{"formula": "a-InGaZnO₄ (cooling rate 270 K/ps)", "case": "13 non-hydroxyl O atoms (those within 4 Å of the defect) at interstitial H (charge -1; as a hydroxyl; nearest metals Ga at 2.5 Å, In at 2.7 Å, Zn at 3.0 Å, In at 3.4 Å and In at 3.5 Å)", "xc": "r2SCAN", "remark": "not checked against measurements; a learned potential made the glass; it may ionize in a larger cell; metals trap two of the electrons, and in HSE06 such forms are almost never as stable as charge +1; without the cell's charged background, about 0.2 eV higher per unit of positive charge", "average initial-state O 1s core-level binding energy shift relative to the same atoms in the defect-free structure [eV]": -0.02}